{"compound": "V4Ni", "space_group": "C2/m", "system": "+1.5% biaxial strain in the (001) plane", "method": "DFT (LDA)", "density of electronic states g(E) within roughly 0.2 eV on either side of the Fermi level [states/eV per atom]": 1.095}
{"compound": "Y3RuNi2", "space_group": "P4/mmm", "method": "r2SCAN+rVV10", "density of electronic states g(E) within roughly 0.2 eV on either side of the Fermi level [states/eV per atom]": 0.531}
{"compound": "tetragonal InAgCaSi2", "space_group": "I-4m2, tetragonal", "method": "rev-vdW-DF2", "remark": "doubtful", "density of electronic states g(E) within roughly 0.2 eV on either side of the Fermi level [states/eV per atom]": 0.437}
{"compound": "WC-type zirconium monosulfide", "method": "TM", "density of electronic states g(E) within roughly 0.2 eV on either side of the Fermi level [states/eV per atom]": 0.090}
{"compound": "orthorhombic Sn2SiGe3", "space_group": "Imm2, orthorhombic", "method": "DFT (r2SCAN)", "density of electronic states g(E) within roughly 0.2 eV on either side of the Fermi level [states/eV per atom]": 0.037}
{"compound": "rhombohedral Zn3NiMg2", "space_group": "R-3m, rhombohedral", "method": "DFT (r2SCAN)", "density of electronic states g(E) within roughly 0.2 eV on either side of the Fermi level [states/eV per atom]": 0.301}
{"compound": "tetragonal NbMo3N4", "space_group": "I4/mmm, tetragonal", "method": "DFT (PBEsol)", "density of electronic states g(E) within roughly 0.2 eV on either side of the Fermi level [states/eV per atom]": 0.673}
{"compound": "YScCuAg", "space_group": "P4mm", "method": "hybrid DFT (HSE06)", "density of electronic states g(E) within roughly 0.2 eV on either side of the Fermi level [states/eV per atom]": 0.525, "mean Fermi velocity ⟨vF⟩ [10⁵ m/s]": 5.022}
{"compound": "V7Pt", "space_group": "Im-3m", "method": "DFT (LDA)", "density of electronic states g(E) within roughly 0.2 eV on either side of the Fermi level [states/eV per atom]": 0.839}
{"compound": "tetragonal ZrSc2N3", "space_group": "I4/mmm, tetragonal", "method": "DFT (r2SCAN)", "density of electronic states g(E) within roughly 0.2 eV on either side of the Fermi level [states/eV per atom]": 0.176}
{"compound": "cubic TaHf3O", "space_group": "Pm-3m, cubic", "system": "+4.5% strain along [110], no Poisson relaxation", "method": "DFT (PBEsol)", "density of electronic states g(E) within roughly 0.2 eV on either side of the Fermi level [states/eV per atom]": 0.571, "E_strained − E_unstrained [meV atom⁻¹]": 28.92, "uniaxial normal stress (compression negative) [GPa]": 11.41}
{"compound": "Hf4InSnN2", "space_group": "P-6m2", "method": "DFT (PBEsol)", "density of electronic states g(E) within roughly 0.2 eV on either side of the Fermi level [states/eV per atom]": 0.372, "Hill shear modulus [GPa]": 93.66, "isotropic Young's modulus in the Voigt–Reuss–Hill (VRH) scheme [GPa]": 235.1, "elastic stiffness constant C11 [GPa]": 277.4, "elastic stiffness constant C12 [GPa]": 84.70, "elastic stiffness constant C13 [GPa]": 112.0}
{"compound": "orthorhombic YLaCd", "space_group": "Cmcm, orthorhombic", "method": "HSE03+SOC", "density of electronic states g(E) within roughly 0.2 eV on either side of the Fermi level [states/eV per atom]": 0.760}
{"compound": "orthorhombic InTiHf3", "space_group": "Imm2, orthorhombic", "system": "+1% uniaxial strain parallel to [100]", "method": "TPSS", "density of electronic states g(E) within roughly 0.2 eV on either side of the Fermi level [states/eV per atom]": 1.092}
{"compound": "tetragonal AgZr2Y2", "space_group": "I4/mmm, tetragonal", "method": "rev-vdW-DF2", "density of electronic states g(E) within roughly 0.2 eV on either side of the Fermi level [states/eV per atom]": 1.245}
{"compound": "orthorhombic Cu2TiPt", "space_group": "Cmmm, orthorhombic", "method": "OFR2", "density of electronic states g(E) within roughly 0.2 eV on either side of the Fermi level [states/eV per atom]": 0.549, "mean Fermi velocity ⟨vF⟩ [10⁵ m/s]": 3.868}
{"compound": "orthorhombic SnPdNi2", "space_group": "Cmcm, orthorhombic", "method": "DFT (PBEsol)", "density of electronic states g(E) within roughly 0.2 eV on either side of the Fermi level [states/eV per atom]": 0.520, "Hill shear modulus [GPa]": 61.57, "isotropic Young's modulus in the Voigt–Reuss–Hill (VRH) scheme [GPa]": 166.3, "νH": 0.350, "longitudinal sound velocity vl (polycrystalline) [km/s]": 5.049, "transverse acoustic velocity vT in polycrystalline form [km/s]": 2.424}
{"compound": "tetragonal PdPtCo2Si2", "space_group": "P4mm, tetragonal", "method": "DFT (r2SCAN)", "density of electronic states g(E) within roughly 0.2 eV on either side of the Fermi level [states/eV per atom]": 0.692}
{"compound": "cubic GaCoIrSc", "space_group": "F-43m, cubic", "method": "hybrid DFT (HSE06)", "density of electronic states g(E) within roughly 0.2 eV on either side of the Fermi level [states/eV per atom]": 0.092, "Hill shear modulus [GPa]": 110.0, "isotropic Young's modulus in the Voigt–Reuss–Hill (VRH) scheme [GPa]": 275.9, "elastic stiffness constant C11 [GPa]": 310.1, "elastic stiffness constant C12 [GPa]": 125.7, "elastic stiffness constant C44 [GPa]": 123.7}
{"compound": "hexagonal CoCN2 (cobalt carbodiimide)", "space_group": "P6_3/mmc, hexagonal", "method": "optB86b-vdW", "density of electronic states g(E) within roughly 0.2 eV on either side of the Fermi level [states/eV per atom]": 0.367}
{"compound": "Ti2NiAg", "space_group": "P4/mmm", "system": "on the lattice of Sc2NiAg", "method": "BEEF-vdW", "density of electronic states g(E) within roughly 0.2 eV on either side of the Fermi level [states/eV per atom]": 1.444, "mean Fermi velocity ⟨vF⟩ [10⁵ m/s]": 1.910, "near-EF spin polarization [%]": 30.84, "largest atomic spin magnetic moment [μB]": 0.790}
{"compound": "tetragonal BiAg3S4", "space_group": "I-42m, tetragonal", "method": "DFT (r2SCAN)", "density of electronic states g(E) within roughly 0.2 eV on either side of the Fermi level [states/eV per atom]": 0.416}
{"compound": "tetragonal CoSc4", "space_group": "I4/m, tetragonal", "method": "DFT (r2SCAN)", "density of electronic states g(E) within roughly 0.2 eV on either side of the Fermi level [states/eV per atom]": 1.097}
{"compound": "monoclinic VSb4", "space_group": "C2/c, monoclinic", "method": "rMS-RPBEl", "remark": "doubtful: it relaxed to a cell whose proportions differ from the given one's by over 8%", "density of electronic states g(E) within roughly 0.2 eV on either side of the Fermi level [states/eV per atom]": 0.271, "near-EF spin polarization [%]": 31.52, "largest atomic spin magnetic moment [μB]": 2.336}
{"compound": "orthorhombic CuIrTi", "space_group": "Cmcm, orthorhombic", "method": "LDA (VWN)", "density of electronic states g(E) within roughly 0.2 eV on either side of the Fermi level [states/eV per atom]": 0.430}
{"compound": "trigonal Ce2O2Te (cerium oxytelluride)", "space_group": "P-3m1, trigonal", "method": "TASK", "density of electronic states g(E) within roughly 0.2 eV on either side of the Fermi level [states/eV per atom]": 1.379, "near-EF spin polarization [%]": 100, "largest atomic spin magnetic moment [μB]": 0.920}
{"compound": "orthorhombic AlY2Si2", "space_group": "Immm, orthorhombic", "system": "biaxially strained by +1% in the (001) plane, cell otherwise fixed", "method": "DFT (PBEsol)", "density of electronic states g(E) within roughly 0.2 eV on either side of the Fermi level [states/eV per atom]": 0.497, "E_strained − E_unstrained [meV atom⁻¹]": 2.614, "avg. in-plane stress (+ = tension) [GPa]": 2.079}
{"compound": "monoclinic InAuTe4", "space_group": "C2/m, monoclinic", "system": "+3% (001) biaxial strain", "method": "v2-sregTM", "density of electronic states g(E) within roughly 0.2 eV on either side of the Fermi level [states/eV per atom]": 0.565}
{"compound": "tetragonal Rh2FeTi3", "space_group": "P4/mmm, tetragonal", "method": "DFT (r2SCAN)", "remark": "doubtful", "density of electronic states g(E) within roughly 0.2 eV on either side of the Fermi level [states/eV per atom]": 0.808}
{"compound": "tetragonal Cd3Mg", "space_group": "I4/mmm, tetragonal", "method": "DFT (LDA)", "density of electronic states g(E) within roughly 0.2 eV on either side of the Fermi level [states/eV per atom]": 0.341, "isotropically averaged Drude plasma energy [eV]": 9.546, "ωp (basal plane) [eV]": 9.458, "free-carrier plasma energy in the c direction [eV]": 9.720, "ρ0λ averaged over transport directions [10⁻¹⁶ Ω m²]": 7.873, "bulk resistivity × MFP, basal plane [10⁻¹⁶ Ω m²]": 8.066}
{"compound": "orthorhombic Zr2InScC4", "space_group": "Cmmm, orthorhombic", "system": "keeping the ScInZr2N4 lattice", "method": "HISS", "density of electronic states g(E) within roughly 0.2 eV on either side of the Fermi level [states/eV per atom]": 0.398}
{"compound": "tetragonal CuNiZrSi2", "space_group": "I-4m2, tetragonal", "method": "hybrid DFT (HSE06)", "density of electronic states g(E) within roughly 0.2 eV on either side of the Fermi level [states/eV per atom]": 0.194}